DFT results

formula & case & functional & remark & ground-state Bader charge of Al [e] & Al Bader charge (core-hole state, incl. hole charge) [e] \\
\hline
clean α-Al2O3(0001) surface & surface Al atom (bonded to 3 O and H; 0.2 Å above the adsorbate-free surface's top heavy atom) beside reacted SiHMe3 (split into C2H7Si (on Al and O) and CH3 (on Al)), at a coverage of 0.73/nm² & r2SCAN on r2SCAN+rVV10 geometries & other products may be lower & 2.45 & 2.85 \\